ZrPdPtZn in #119; r2SCAN; absorption cross section per particle volume (C_abs/V) for a small sphere immersed in water, 400 to 700 nm: 13 μm²/μm³; absorption cross section per particle volume (C_abs/V) for a small sphere immersed in water, 700 to 1350 nm: 4.4 μm²/μm³
GaZr6N4 in Cmcm; r2SCAN; absorption cross section per particle volume (C_abs/V) for a small sphere immersed in water, 400 to 700 nm: 19 μm²/μm³; absorption cross section per particle volume (C_abs/V) for a small sphere immersed in water, 700 to 1350 nm: 5.1 μm²/μm³
La2N in #164; r2SCAN+rVV10; absorption cross section per particle volume (C_abs/V) for a small sphere immersed in water, 400 to 700 nm: 28 μm²/μm³; absorption cross section per particle volume (C_abs/V) for a small sphere immersed in water, 700 to 1350 nm: 8.5 μm²/μm³
Sr2PdBr in #11; r2SCAN+rVV10; absorption cross section per particle volume (C_abs/V) for a small sphere immersed in water, 400 to 700 nm: 27 μm²/μm³; absorption cross section per particle volume (C_abs/V) for a small sphere immersed in water, 700 to 1350 nm: 13 μm²/μm³
W2Mo9 in #12; r2SCAN; absorption cross section per particle volume (C_abs/V) for a small sphere immersed in water, 400 to 700 nm: 9.0 μm²/μm³; absorption cross section per particle volume (C_abs/V) for a small sphere immersed in water, 700 to 1350 nm: 4.8 μm²/μm³
SrPd2SnSb in #129; r2SCAN; absorption cross section per particle volume (C_abs/V) for a small sphere immersed in water, 400 to 700 nm: 35 μm²/μm³; absorption cross section per particle volume (C_abs/V) for a small sphere immersed in water, 700 to 1350 nm: 5.9 μm²/μm³
SrCaAu4In2 in #166; r2SCAN; absorption cross section per particle volume (C_abs/V) for a small sphere immersed in water, 400 to 700 nm: 35 μm²/μm³; absorption cross section per particle volume (C_abs/V) for a small sphere immersed in water, 700 to 1350 nm: 4.4 μm²/μm³
La3NiPt2Zn3 in #189; r2SCAN; absorption cross section per particle volume (C_abs/V) for a small sphere immersed in water, 400 to 700 nm: 21 μm²/μm³; absorption cross section per particle volume (C_abs/V) for a small sphere immersed in water, 700 to 1350 nm: 5.3 μm²/μm³
Fe4RhPd4 in #139; r2SCAN; absorption cross section per particle volume (C_abs/V) for a small sphere immersed in water, 400 to 700 nm: 12 μm²/μm³; absorption cross section per particle volume (C_abs/V) for a small sphere immersed in water, 700 to 1350 nm: 4.3 μm²/μm³
Sr2MgPt4As3 in #115; r2SCAN; absorption cross section per particle volume (C_abs/V) for a small sphere immersed in water, 400 to 700 nm: 21 μm²/μm³; absorption cross section per particle volume (C_abs/V) for a small sphere immersed in water, 700 to 1350 nm: 8.7 μm²/μm³
BaRhAgSn2 in #119; r2SCAN; absorption cross section per particle volume (C_abs/V) for a small sphere immersed in water, 400 to 700 nm: 21 μm²/μm³; absorption cross section per particle volume (C_abs/V) for a small sphere immersed in water, 700 to 1350 nm: 11 μm²/μm³
Ti6NbRu5 in #71; r2SCAN; absorption cross section per particle volume (C_abs/V) for a small sphere immersed in water, 400 to 700 nm: 8.8 μm²/μm³; absorption cross section per particle volume (C_abs/V) for a small sphere immersed in water, 700 to 1350 nm: 4.4 μm²/μm³
La2Rh3ZnSi4 in #115; r2SCAN; absorption cross section per particle volume (C_abs/V) for a small sphere immersed in water, 400 to 700 nm: 22 μm²/μm³; absorption cross section per particle volume (C_abs/V) for a small sphere immersed in water, 700 to 1350 nm: 6.3 μm²/μm³
CrCoRh4Ga2 in #123; r2SCAN; absorption cross section per particle volume (C_abs/V) for a small sphere immersed in water, 400 to 700 nm: 12 μm²/μm³; absorption cross section per particle volume (C_abs/V) for a small sphere immersed in water, 700 to 1350 nm: 3.4 μm²/μm³
PrP2 in P21/c; r2SCAN; absorption cross section per particle volume (C_abs/V) for a small sphere immersed in water, 400 to 700 nm: 7.4 μm²/μm³; absorption cross section per particle volume (C_abs/V) for a small sphere immersed in water, 700 to 1350 nm: 1.5 μm²/μm³
NbV2W3Mo6 in #65; r2SCAN; absorption cross section per particle volume (C_abs/V) for a small sphere immersed in water, 400 to 700 nm: 10 μm²/μm³; absorption cross section per particle volume (C_abs/V) for a small sphere immersed in water, 700 to 1350 nm: 3.8 μm²/μm³
Y2CdGe2 in P4/mbm; r2SCAN; absorption cross section per particle volume (C_abs/V) for a small sphere immersed in water, 400 to 700 nm: 11 μm²/μm³; absorption cross section per particle volume (C_abs/V) for a small sphere immersed in water, 700 to 1350 nm: 5.0 μm²/μm³
Rh2Al in Cmcm; r2SCAN; absorption cross section per particle volume (C_abs/V) for a small sphere immersed in water, 400 to 700 nm: 16 μm²/μm³; absorption cross section per particle volume (C_abs/V) for a small sphere immersed in water, 700 to 1350 nm: 3.4 μm²/μm³
NiHfTe in #63; r2SCAN+rVV10; absorption cross section per particle volume (C_abs/V) for a small sphere immersed in water, 400 to 700 nm: 14 μm²/μm³; absorption cross section per particle volume (C_abs/V) for a small sphere immersed in water, 700 to 1350 nm: 3.5 μm²/μm³
Ba2Zn3Ge5 in #72; r2SCAN; absorption cross section per particle volume (C_abs/V) for a small sphere immersed in water, 400 to 700 nm: 13 μm²/μm³; absorption cross section per particle volume (C_abs/V) for a small sphere immersed in water, 700 to 1350 nm: 4.4 μm²/μm³
L12 Ag3In; r2SCAN; absorption cross section per particle volume (C_abs/V) for a small sphere immersed in water, 400 to 700 nm: 20 μm²/μm³; absorption cross section per particle volume (C_abs/V) for a small sphere immersed in water, 700 to 1350 nm: 1.7 μm²/μm³
Mg5Ag6Ge in #71; r2SCAN; absorption cross section per particle volume (C_abs/V) for a small sphere immersed in water, 400 to 700 nm: 12 μm²/μm³; absorption cross section per particle volume (C_abs/V) for a small sphere immersed in water, 700 to 1350 nm: 3.3 μm²/μm³
Pd2PtAgAu4 in P4/mmm; r2SCAN; absorption cross section per particle volume (C_abs/V) for a small sphere immersed in water, 400 to 700 nm: 21 μm²/μm³; absorption cross section per particle volume (C_abs/V) for a small sphere immersed in water, 700 to 1350 nm: 5.0 μm²/μm³
CaAgGa in #187; r2SCAN; absorption cross section per particle volume (C_abs/V) for a small sphere immersed in water, 400 to 700 nm: 27 μm²/μm³; absorption cross section per particle volume (C_abs/V) for a small sphere immersed in water, 700 to 1350 nm: 6.7 μm²/μm³